{"compound": "c-elemental silicon", "system": "substitutional gallium atom neighboring an iron interstitial, charge 0, spin 3/2, about C3v symmetry, nucleus: Si with 4 Si at 2.34 to 2.39 Å and 1 Fe at 2.45 Å, 2.45 Å from the atom with the most spin, mean of 3 alike", "method": "DD-PBE0 on HSE06 geometries", "remark": "the isotropic part lacks core polarization", "²⁹Si isotropic hf coupling (Axx + Ayy + Azz)/3 [MHz]": -0.07, "²⁹Si dipolar hyperfine coupling T (A∥ = a_iso + 2T) [MHz]": 1.34}